Calculated properties

Task: estimate the r²SCAN+U result for monoclinic CuNiO₂ (C2/m).
Answer: calculated density 6.65 g cm⁻³ and E_hull (compound itself excluded from the hull) 31 meV per atom

Q: What does r2SCAN meta-GGA give for trigonal VCoP₂ (P3̄m1) (non-spin-polarized)?
A: The calculated density is 5.67 g cm⁻³, the cohesive energy is 4.71 eV atom⁻¹ and the DOS at EF is 0.60 per eV per atom.